When gaseous InCl2(hmds) (name: (bis(trimethylsilyl)amido)dichloroindium) is calculated with ωB97X-D3(BJ), the In-Cl distance (center to ligand) is 2.308 Å, the In-N distance is 2.002 Å, the Cl-In-Cl angle is 115 degrees and the Cl-In-N angle is 123 degrees.